## Cu₃In₂AlO₆ [P3̄m1, no. 164], (101̄0) in-plane biaxial strain of -0.5%
SevenNet-l3i5 (machine-learned potential) results
volume: 12.8 Å³ per atom

## Fe₉Pt₂Pd [P4/mmm, no. 123]
PBEsol results
net moment: 2.13 μB per atom